With DFT-r2SCAN, we obtain for Ir5Mn3 in Cmmm, no. 65 a net magnetic moment of 0.26 μB per atom. With r2SCAN+rVV10, we obtain for RbBiO3 in C2/m a net magnetic moment of 0.00 μB per atom. With DFT-r2SCAN, we obtain for AgLaOSe in P4/nmm, no. 129 a net magnetic moment of 0.00 μB per atom. Calculations on K4Sc14S21 in C2/m with DFT-PBEsol yield a net magnetic moment of 0.00 μB per atom. With DFT-r2SCAN, we obtain for Ca6Zr7Tc(BO3)14 in R-3 (remark: the magnetic order is undecided) a net magnetic moment of 0.07 μB per atom. With DFT-HSE06, we obtain for Zn3Te2Se in I-4m2 a net magnetic moment of 0.00 μB per atom. Calculations on La4Mo3O12 in P-1, no. 2 with r2SCAN+U yield a net magnetic moment of 0.00 μB per atom. Calculations on AlBr5Hg2 in P2_1, no. 4 with r2SCAN+rVV10 yield a net magnetic moment of 0.00 μB per atom. Calculations on Ac2BaO4 in Pnma, no. 62 with DFT-r2SCAN yield a net magnetic moment of 0.00 μB per atom. With r2SCAN+rVV10, we obtain for GeB31P32 in P-43m a net magnetic moment of 0.00 μB per atom. Calculations on BaMg2Ga2N4 in P4/m with DFT-r2SCAN yield a net magnetic moment of 0.00 μB per atom. Calculations on GeSi in Pnma, no. 62 with vdW-DF3-opt2 yield a net magnetic moment of 0.00 μB per atom. With DFT-r2SCAN, we obtain for Pt9Sc10 in I4/m, no. 87 a net magnetic moment of 0.00 μB per atom. Calculations on Au2ScZn in Fm-3m, no. 225 with DFT-r2SCAN yield a net magnetic moment of 0.00 μB per atom. Calculations on B2CaHfO6 in R-3, no. 148 with DFT-HSE06 yield a net magnetic moment of 0.00 μB per atom. Calculations on O4PbRe in Cmcm, no. 63 with DFT-r2SCAN yield a net magnetic moment of 0.00 μB per atom. With r2SCAN+U+rVV10, we obtain for Co2O3 in C2/c a net magnetic moment of 0.00 μB per atom. With DFT-HSE06, we obtain for Mg3MnO5 in C2/m, no. 12 a net magnetic moment of 0.00 μB per atom. With DFT-HSE06, we obtain for alpha-Al4C4Si a net magnetic moment of 0.00 μB per atom. Calculations on Bi7ILa8O32 in P1, no. 1 with DFT-r2SCAN yield a net magnetic moment of 0.00 μB per atom. Calculations on Ag8In8AsTe7S7At in P1 with DFT-r2SCAN yield a net magnetic moment of 0.00 μB per atom. With r2SCAN+rVV10, we obtain for C3Nb4Sb2 in P-3m1, no. 164 a net magnetic moment of 0.00 μB per atom. Calculations on ScRu2B2 in Fddd with DFT-r2SCAN yield a net magnetic moment of 0.00 μB per atom. Calculations on Mg2MnN2 in Immm, no. 71 with r2SCAN+rVV10 yield a net magnetic moment of 0.00 μB per atom. Calculations on AgGaScZr in F-43m, no. 216 with DFT-r2SCAN yield a net magnetic moment of 0.28 μB per atom. Calculations on Y2CICl in P3m1 with rev-vdW-DF2 yield a net magnetic moment of 0.00 μB per atom. Calculations on C8Sc3V6 in R-3c, no. 167 with DFT-r2SCAN (remark: the magnetic order is undecided) yield a net magnetic moment of 0.00 μB per atom. Calculations on CLa2Re in P4/mbm, no. 127 with DFT-r2SCAN yield a net magnetic moment of 0.00 μB per atom. Calculations on Ge4La5 in Pnma, no. 62 with DFT-r2SCAN (remark: the magnetic order is undecided) yield a net magnetic moment of 0.10 μB per atom. Calculations on PdIn2 in Fm-3m with DFT-r2SCAN yield a net magnetic moment of 0.00 μB per atom. Calculations on I2TeZr2 in P6_3/mmc, no. 194 with optB86b-vdW yield a net magnetic moment of 0.00 μB per atom. Calculations on Ga5GeTi2 in Cmmm, no. 65 with DFT-r2SCAN yield a net magnetic moment of 0.00 μB per atom.